an O vacancy in amorphous In-Zn oxide (In:Zn = 1:1), 162-atom sample no. 3
functional: DD-PBE0 + transition-state theory with r2SCAN prefactors
remark: a learned potential made the glass; not checked against measurements; corrected for the glass's own relaxation
lg(D / cm² s⁻¹) at 100 °C for q = +2: -16.6
lg(D / cm² s⁻¹) at 200 °C for q = +2: -13.6
lg(D / cm² s⁻¹) at 300 °C for q = +2: -11.7

vacant O site in amorphous Ga–Zn oxide (Ga:Zn = 5:1), model 1 (174 atoms/cell)
functional: HSE06 (relaxed in HSE06) + transition-state theory with r2SCAN prefactors
remark: a learned potential made the glass; not checked against measurements; corrected for the glass's own relaxation; a lower path may be missing
base-10 logarithm of the defect diffusivity in cm²/s at 100 °C, Fermi energy at the conduction band edge, with trapping at charge 0: -34.4

interstitial H in amorphous In2O3 (in cells of 150 atoms), model 1 (150 atoms/cell)
functional: HSE06 + transition-state theory with r2SCAN prefactors
remark: a learned potential made the glass; the activation energy is too high, to judge by measurements on In-Ga-Zn oxides
lg(D / cm² s⁻¹) at 100 °C for q = +1: -17.6
lg(D / cm² s⁻¹) at 200 °C for q = +1: -14.2
lg(D / cm² s⁻¹) at 300 °C for q = +1: -11.9
lg(D / cm² s⁻¹) at 400 °C for q = +1: -10.4

interstitial H in non-crystalline Ga₂O₃, sample-averaged value
functional: DD-PBE0 + transition-state theory with r2SCAN prefactors
remark: a learned potential made the glass; the activation energy is too high, to judge by measurements
lg(D / cm² s⁻¹) at 100 °C for q = +1: -18.8
lg(D / cm² s⁻¹) at 200 °C for q = +1: -15.1
lg(D / cm² s⁻¹) at 300 °C for q = +1: -12.7
lg(D / cm² s⁻¹) at 400 °C for q = +1: -11.1

interstitial H in a non-crystalline In-Ga-Zn mixed oxide (In:Ga:Zn = 1:3:6 by moles of metal), model 7 (154 atoms/cell)
functional: r2SCAN + transition-state theory
remark: a learned potential made the glass; the activation energy is too high, to judge by measurements
lg(D / cm² s⁻¹) at 100 °C for q = +1: -15.5
lg(D / cm² s⁻¹) at 200 °C for q = +1: -12.5
lg(D / cm² s⁻¹) at 300 °C for q = +1: -10.5
lg(D / cm² s⁻¹) at 400 °C for q = +1: -9.2